Computed values

monoclinic Al4 Cu4 Ta3 W1 [Cm], Ta-site Hf (next to 7 Al, 5 Cu, 1 Ta and 3 W), 1-in-9 replacement | MACE-MPA-0 (machine-learned potential) | substitution energy -0.3 eV
monoclinic Co1 Si2 Ta2 [C2/m], Co-site Pt, 1-in-6 replacement | HSE06 hybrid DFT | substitution energy -0.4 eV